Crystal, Case, Theory, Remark, Result
a-In–Ga–Zn–O with cation ratio In:Ga:Zn = 3:1:1, "In atom (neighbours O at 2.10, 2.15, 2.16, 2.20, 2.25 and 2.32 Å; nearest metal In at 3.14 Å; 4.61 Å from the defect) at an O vacancy holding one H (charge 0; as H on metal; the missing O was bonded to 1 In and 3 Zn; nearest metals Zn at 2.0 Å, Zn at 2.0 Å, In at 2.2 Å, Zn at 2.8 Å and In at 3.0 Å)", HSE06 on r2SCAN geometries, a learned potential made the glass; it may ionize in a larger cell; this form is never the stable one in HSE06, atomic s spin population ρ_s in the PAW sphere 0.003 electrons; p component of the local spin magnetization in the PAW sphere 0.002 electrons; atomic d spin population ρ_d within the PAW radius 0.002 electrons
a-In–Ga–Zn–O with cation ratio In:Ga:Zn = 1:4:1, "Ga atom (bonded to 5 O; 3.68 Å from the defect) at interstitial H (charge -1; as H on metal; nearest metals Zn at 1.6 Å, Ga at 1.8 Å, Ga at 2.4 Å, Ga at 2.8 Å and Ga at 2.9 Å)", DFT-r2SCAN, such values missed their lab check; a learned potential made the glass; usually not the lowest form at this charge; includes a lasting rearrangement of the glass, C_Q (e²qQ/h) of ⁷¹Ga 10.5 MHz; EFG asymmetry parameter η 0.67